DFT results

r2SCAN gives Ru substituting for Al at the Σ11 (113)[1-10] symmetric tilt grain boundary in L12 Al3Sc (substituting for Al 2.5 Å from the boundary plane, one solute atom per 1.11 nm²) (remark: not checked against measurements) a segregation energy relative to a substitutional site in bulk Al3Sc (negative = favorable segregation) of 0.33 eV.

r2SCAN predicts that Ru substituting for Al at the coincidence interface of Al3Sc(111) with Ru(0001) (solute on the most open Al site, 0.87 nm² per solute atom, 3:13 surface-cell match, 16.1° rotation, Ru strain 2.7% and 2.7%) (remark: not checked against measurements; an idealized interface, with no sites tried inside the Ru) has a segregation energy relative to a substitutional site in bulk Al3Sc (negative = favorable segregation) of 0.22 eV.

r2SCAN+rVV10 gives Mn substituted at Al sites of the Al3Sc(111)/graphene bilayer coincidence interface (most open Al site substituted, 1 solute/0.87 nm², supercell of 3:16 surface cells, relative rotation 30°, strain in graphene 1.8% and 1.8%) (remark: not checked against measurements; an idealized interface, with no sites tried inside the graphene) a segregation energy relative to a substitutional site in bulk Al3Sc (negative = favorable segregation) of 0.39 eV.

r2SCAN predicts that molybdenum on Al sites in the Al3Sc(111) / N-terminated WC-type TaN(0001) coincidence interface (one solute atom per 0.87 nm², with TaN strained -1.6% and -1.6% to fit a 1:4 surface-cell match at 0° rotation) (remark: not checked against measurements; an idealized interface, with no sites tried inside the TaN; a lower, rearranged form isn't counted) has an impurity segregation energy at the most favourable site with respect to a substitutional lattice site in bulk Al3Sc (negative = exothermic) of -0.22 eV.

PBEsol predicts that Ti substituting for Sc at the coincidence interface of Al3Sc(111) with Ti-terminated TiN(111) (one solute atom per 0.87 nm², matched at 1:4 surface cells, rotated by 0°, TiN strained by -3.4% and -3.4%) (remark: not checked against measurements; an idealized interface, with no sites tried inside the TiN) has an impurity segregation energy at the most favourable site with respect to a substitutional lattice site in bulk Al3Sc (negative = exothermic) of -0.28 eV.

PBEsol predicts that Cu-for-Al substitution at the Al3Sc(111)‖3C-SiC(111) (Si-terminated) coincidence interface (one solute atom per 1.16 nm², with SiC strained 4.1% and 4.1% to fit a 4:13 surface-cell match at 13.9° rotation) (remark: not checked against measurements; an idealized interface, with no sites tried inside the SiC) has an impurity segregation energy at the most favourable site with respect to a substitutional lattice site in bulk Al3Sc (negative = exothermic) of 0.03 eV.